Computed values

When the (11-20) facet of RbK2Bi [P-6m2, hexagonal] (15.4 Å thick film) is calculated with DFT (PBEsol), the γ_surf is 0.25 J/m2.
When the (100) facet of SrCu4Ga4 [I4/m, tetragonal] (8.3 Å thick film) is calculated with BLYP (remark: doubtful: it includes the strain energy of another functional's geometry), the γ_surf is 0.56 J/m2.
When the (11-20) facet of PtAgCu2 [R-3m, rhombohedral] (5.4 Å thick film) is calculated with EAM (force field), the γ_surf is 1.85 J/m2.
When the (100) surface of Ca3Cu2Al7 [C2/m] (4.5 Å film) is calculated with DFT-LDA (remark: doubtful: it includes the strain energy of another functional's geometry), the γ_surf is 1.17 J/m2.
When the (100) facet of Sc2Mn2CSi2 [I4/mmm, tetragonal] (5.7 Å thick film) is calculated with HSE06 hybrid DFT (remark: doubtful: it includes the strain energy of another functional's geometry), the γ_surf is 1.84 J/m2.
When the (11-20) facet of Ga5PAs3Sb [R3m, rhombohedral] (6.1 Å thick film) is calculated with WC (remark: doubtful: it includes the strain energy of another functional's geometry), the γ_surf is 0.68 J/m2.
We ran OFR2 on the (100) facet of RbAgGaF6 [C2, monoclinic] (11.5 Å thick film) (remark: doubtful: it includes the strain energy of another functional's geometry) and found that its γ_surf is 0.28 J/m2.
We ran HSE06 hybrid DFT on the (110) facet of RuPd5GeSi2 [Amm2, orthorhombic] (3.5 Å thick film) (remark: doubtful: it includes the strain energy of another functional's geometry) and found that its γ_surf is 1.52 J/m2.
We ran HSE06 hybrid DFT on the (11-20) surface of BeCdZnTe3 [P3m1] (6.4 Å film) and found that its γ_surf is 0.24 J/m2.
When the (010) facet of Zr4BTe4 [C2/m, monoclinic] (3.7 Å thick film) is calculated with HSEsol (remark: doubtful: it includes the strain energy of another functional's geometry), the γ_surf is 1.05 J/m2.
When the (010) surface of double perovskite Ca2FeOsO6 [P21/c] (5.5 Å film) is calculated with DFT (PBEsol) (remark: doubtful), the γ_surf is 1.21 J/m2.
When the (110) facet of Cd2HgSSe2 [Cmc21, orthorhombic] (12.8 Å thick film) is calculated with r2SCAN+D3(BJ)-ATM, the γ_surf is 0.36 J/m2.